r2SCAN predicts that Au5GaAl (space group Imma) has a mean Bader basin volume (Au) of 21.8 Å³, a mean Bader basin volume (Ga) of 15.4 Å³ and a mean Bader basin volume (Al) of 5.4 Å³.